{"formula": "Ti₂NbN₃(001)", "sg": "I4/mmm", "case": "6.4 Å thin film", "xc": "DFT (PBEsol)", "surface energy per unit area [J/m²]": 1.58}
{"formula": "fluorite-type BaCl₂(111)", "case": "8.5 Å thin film", "xc": "DFT (PBEsol)", "surface energy per unit area [J/m²]": 0.20}
{"formula": "HgCd₂ZnO₄(112̄0)", "sg": "P3m1", "case": "6.9 Å thin film", "xc": "DFT (r2SCAN)", "remark": "doubtful: it includes the strain energy of another functional's geometry", "surface energy per unit area [J/m²]": 0.62}
{"formula": "CdZnTe₂(112̄0)", "sg": "P3m1", "case": "6.6 Å thin film", "xc": "DFT (PBEsol)", "surface energy per unit area [J/m²]": 0.26}